Crystal & Symmetry & Case & Functional & Result \\
\hline
Y$_{2}$IrSn & P2$_{1}$/m, no. 11 & 193Ir Mössbauer effect & r2SCAN & Ir isomer shift relative to Ir metal 2.05 mm/s \\
SrCaLa$_{2}$Ir & P4/mmm, no. 123 & 193Ir Mössbauer effect & r2SCAN & Ir isomer shift relative to Ir metal 3.55 mm/s \\
VNi$_{4}$Ir & C2/m, no. 12 & 193Ir Mössbauer effect & r2SCAN & Ir isomer shift relative to Ir metal 1.37 mm/s \\
SmIr$_{4}$B$_{4}$ & P4$_{2}$/n, no. 86 & 193Ir Mössbauer effect & r2SCAN & Ir isomer shift relative to Ir metal 0.10 mm/s \\
Sr2IrPtN & P4/mmm & 193Ir Mössbauer spectrum & r2SCAN & Ir isomer shift relative to Ir metal 1.98 mm/s \\
Mg$_{2}$IrZn$_{6}$ & P4$_{2}$/mnm, no. 136 & 193Ir Mössbauer effect & r2SCAN & Ir isomer shift relative to Ir metal -0.44 mm/s \\
Mg$_{13}$Ir$_{3}$ & R-3c, no. 167 & 193Ir Mössbauer effect & r2SCAN & Ir isomer shift relative to Ir metal 0.61 mm/s \\
EuIrSn$_{2}$ & Cmcm, no. 63 & 193Ir Mössbauer effect & r2SCAN & Ir isomer shift relative to Ir metal -0.18 mm/s \\
Bi$_{3}$IrS$_{6}$ & P2$_{1}$/m, no. 11 & 193Ir Mössbauer effect & r2SCAN+rVV10 & Ir isomer shift relative to Ir metal -0.76 mm/s \\
Ir2Si & Fm-3m & 193Ir Mössbauer spectrum & r2SCAN & Ir isomer shift relative to Ir metal -0.22 mm/s; Ir Mössbauer ΔE$_{Q}$ 0.00 mm/s \\
Hf$_{2}$Fe$_{2}$Ir$_{2}$ZnAl & P-4m2, no. 115 & 193Ir Mössbauer effect & r2SCAN & Ir isomer shift relative to Ir metal 1.02 mm/s \\
La$_{2}$IrPdAu & P4/nmm, no. 129 & 193Ir Mössbauer effect & r2SCAN & Ir isomer shift relative to Ir metal 3.38 mm/s \\
Zr4Ir2In5 & P2/m & 193Ir Mössbauer spectrum & r2SCAN & Ir isomer shift relative to Ir metal 1.54 mm/s \\
NiRuIr$_{2}$ & P4/mmm, no. 123 & 193Ir Mössbauer effect & r2SCAN & Ir isomer shift relative to Ir metal 0.66 mm/s \\
IrInSn & F-43m & 193Ir Mössbauer spectrum & r2SCAN & Ir isomer shift relative to Ir metal 0.12 mm/s; Ir Mössbauer ΔE$_{Q}$ 0.00 mm/s \\
La$_{3}$Mg$_{3}$Ir$_{2}$Pd & P-62m, no. 189 & 193Ir Mössbauer effect & r2SCAN & Ir isomer shift relative to Ir metal 2.34 mm/s \\